1. BaCu4As2 [R-3m, No. 166]: r²SCAN+rVV10, from the optical spectrum Drude plasma frequency 3.03 eV
2. LN-type ZnTiO3, wavelength: 1550: at 1550 nm, r²SCAN carried to HSE06's gap by Miller's rule largest effective NLO coefficient among phase-matching directions at 1550 nm 0.19 pm/V, phase-matched figure of merit d_eff²/n³ at 1550 nm 0.00 pm²/V², powder SHG coefficient at 1550 nm 7.03 pm/V, second-order nonlinear coefficient d at 1550 nm for identically polarised fields, maximised over direction 16.45 pm/V
3. ThBe2H2 [Pmna, No. 53]: r²SCAN volume per atom 11.3 Å^3/atom
4. Ca3YbN [R3m, No. 160]: r²SCAN net spin moment 0.00 Bohr magnetons per atom
5. AgAuBr4 [I4/mcm]: r²SCAN, of the electrons alone optical index n 2.712, Δn 0.393
6. BaCuP [P213, No. 198]: r²SCAN+rVV10, averaged at 300 K direction-averaged hole mass 1.18 m_0
7. LiSrInN2 [P2/m]: r²SCAN volume per atom 14.7 Å^3/atom
8. K2CuAlH6 [Fm-3m, No. 225]: r²SCAN enthalpy of formation -0.15 eV atom⁻¹